Computed values

We ran DD-RSH-CAM on a copper interstitial defect (Cu_i) in tetragonal BaTiO3 (space group P4mm) (remark: the perfect host is probably unstable at 0 K; a further charge may be stable; a lower state may be missing; this method missed its lab check) and found that its maximum stable charge state, q_max is 3 e and its q_min (lowest stable charge state) is 0.00 e. We ran HSE06 on gallium substituting for zirconium (Ga_Zr) in HfZrO4 (space group Cmmm) (remark: a further charge may be stable; not checked against measurements) and found that its maximum stable charge state, q_max is 3 e and its q_min (lowest stable charge state) is -1 e. When lanthanum substituting for molybdenum (La_Mo) in 2H-MoSe2 is calculated with HSE06 (remark: not checked against measurements), the maximum stable charge state, q_max is 0.00 e. We ran DD-RSH-CAM on a silicon interstitial defect (Si_i) in wurtzite BeO (space group P6_3mc) (remark: a lower state may be missing; this method missed its lab check) and found that its maximum stable charge state, q_max is 4 e and its q_min (lowest stable charge state) is -4 e. When an arsenic interstitial defect (As_i) in tellurobismuthite (Bi2Te3) is calculated with r²SCAN+rVV10 with HSE06 band edges (remark: a lower state may be missing; a further charge may be stable; this method missed its lab check), the maximum stable charge state, q_max is 3 e and the q_min (lowest stable charge state) is -1 e. We ran HSE06 on zirconium substituting for indium (Zr_In) in ZnInGaO4 (space group R3m) (remark: a further charge may be stable; this method missed its lab check) and found that its maximum stable charge state, q_max is 1 e and its q_min (lowest stable charge state) is 0.00 e. When tin substituting for aluminum (Sn_Al) in zincblende AlP is calculated with HSE06 (remark: a further charge may be stable; this method missed its lab check), the maximum stable charge state, q_max is 1 e and the q_min (lowest stable charge state) is 0.00 e. We ran HSE06 on palladium substituting for hafnium (Pd_Hf) in baddeleyite-type HfO2 (remark: a further charge may be stable) and found that its maximum stable charge state, q_max is 0.00 e and its q_min (lowest stable charge state) is -4 e. When arsenic substituting for gallium (As_Ga) in beta-Ga2O3 (4i Wyckoff site, 6 O neighbours, mean distance 2.00 Å) is calculated with DD-RSH-CAM (remark: a further charge may be stable), the maximum stable charge state, q_max is 2 e and the q_min (lowest stable charge state) is 0.00 e. When zinc substituting for antimony (Zn_Sb) in orthorhombic Sb2Se3 (space group Pnma) (Wyckoff position 4c, coordinated by 6 Se at an average distance of 2.95 Å) is calculated with HSE06 (remark: not checked against measurements), the maximum stable charge state, q_max is 1 e and the q_min (lowest stable charge state) is -1 e. We ran HSE06 on an aluminum interstitial defect (Al_i) in cubic Y2O3 (remark: a lower state may be missing; this method missed its lab check) and found that its maximum stable charge state, q_max is 3 e. When Ge on Al's site in MgAl2O4 spinel (space group Fd-3m) is calculated with r²SCAN with HSE06 band edges (remark: this method missed its lab check), the maximum stable charge state, q_max is 1 e and the q_min (lowest stable charge state) is -1 e.